Computed values

Formula; Symmetry; Case; Functional; Isotropic ¹⁴N hyperfine coupling a [MHz]; Axial ¹⁴N hyperfine coupling b (A∥ = a + 2b) [MHz]; Quadrupole coupling eQVzz/h of ¹⁴N [MHz]; Net spin on the atom (in its Voronoi cell) [electrons]; Net s spin on the atom (in its PAW sphere) [electrons]; Net p spin on the atom (in its PAW sphere) [electrons]
wurtzite AlN; P63mc; Li on Al's site next to S on N's site, charge +1, spin 1, about Cs symmetry, nucleus: N with 4 Al at 1.87 to 1.90 Å, 2.91 Å from the atom with the most spin, mean of 2 alike; HSE06; 1.06; 0.96; 0.07; 0.032; 0.001; 0.024